First-principles data

Task: estimate the DFT-r2SCAN result for tetragonal ZnNi2W in P4/mmm (remark: metallic, and in good metals electrons carry most of the heat).
Answer: Pugh's ratio B/G 2.22, v_l 5.28 km/s, transverse acoustic velocity 2.80 km/s, average sound velocity 3.13 km/s, Debye temperature 404 K and minimal lattice thermal conductivity (k_min) 1.1 W/m·K

Q: What does DFT-r2SCAN give for tetragonal Ga4BeRh5 in P4/mmm?
A: The Rh 4d electron count per atom (filled states) is 8.4, the mean energy of the filled rhodium 4d states measured from the Fermi level is -3.08 eV, the Ga 4s electron count per atom (filled states) is 0.9, the mean energy of the filled gallium 4s states measured from the Fermi level is -8.26 eV, the Ga 4p electron count per atom (filled states) is 2.0 and the mean energy of the filled gallium 4p states measured from the Fermi level is -4.87 eV.

Task: estimate the DFT-r2SCAN result for CaAg2Au4Ge in R-3m.
Answer: Ag 4d electron count per atom (filled states) 9.9, mean energy of the filled silver 4d states measured from the Fermi level -4.80 eV, Au 5d electron count per atom (filled states) 9.8, mean energy of the filled gold 5d states measured from the Fermi level -4.65 eV, Ge 4s electron count per atom (filled states) 1.8 and mean energy of the filled germanium 4s states measured from the Fermi level -8.32 eV

Q: What does DFT-r2SCAN give for tetragonal Ga2IrRhCa in I-4m2?
A: The elastic stiffness constant C11 is 177 GPa, the elastic stiffness constant C12 is 73.1 GPa, the elastic stiffness constant C13 is 82.6 GPa, the elastic stiffness constant C33 is 150 GPa, the elastic stiffness constant C44 is 36.9 GPa and the elastic stiffness constant C66 is 64.2 GPa.

Q: What does DFT-HSE06 give for trigonal GaLiCs2F6 in P-3m1?
A: The calculated energy band gap is 8.81 eV.

Task: estimate the DFT-r2SCAN result for orthorhombic CoZrSi in Pnma.
Answer: plasma energy ħω_p 1.85 eV, root-mean-square Fermi velocity 2.08 ×10⁵ m/s, product of electrical resistivity ρ and carrier mean free path λ 32.6 ×10⁻¹⁶ Ω m², ω_p,min 1.80 eV, plasma frequency along the direction where it is highest 1.88 eV and ρ × λ (best axis) 31.0 ×10⁻¹⁶ Ω m²

Q: What does r2SCAN+rVV10 shifted to the HSE06 gap give for trigonal YCaCsCl6 in P312?
A: The direct absorption edge (α = 1 μm⁻¹) is 6.96 eV, the calculated energy difference ΔE (absorption onset minus band gap) is 0.05 eV, the direct absorption edge (α = 10 μm⁻¹) is 7.05 eV, the 589 nm absorption coefficient due to k-conserving transitions is 0.00 per μm and the ideal solar cell efficiency for a 0.5 μm thick absorber with direct absorption only is 0.0 %.

Q: What does DFT-r2SCAN give for monoclinic Al13Co4 in C2/m?
A: The nearest-neighbour Co–Al distance is 2.26 Å.